crystal; symmetry; system; theory; result
LaRh6Ge3As; P-6m2; Bi substituting for Ge, 1 in 9; PBEsol; DOS within ~0.4 eV of E_F 0.415 states/eV per atom
1T-CrTe2; -; 2D sheet, 2 layers; LDA; WF 5.3 eV
Al2NiTi (110) surface; #123; 8.0 Å film; r²SCAN; WF 4.5 eV
AlTi8Sb2 (100) surface; #12; 13.3 Å film; PBEsol; WF 4.0 eV
SnPdSe4; #14; -; HSE06; calculated E_g 0.0 eV
CrIn2ScO6; #146; -; PBEsol; average volume per atom 12 Å3/atom
AuInSb; F-43m; (110) surface, 9.4 Å film; PBEsol; WF 4.3 eV
Au3InGaSb; P21/m; -; HSE06; calculated E_g 0.0 eV